Within DFT (LDA), SrAg3Ga2 (space group P6/mmm) is found to have a formation energy from the elements of -0.3 eV atom⁻¹.
Within DFT-r2SCAN, Ba3 O1 Zn1 (space group Pm-3m) is found to have an electronic density of states near the Fermi level (within about 0.2 eV) of 0.940 states/eV per atom.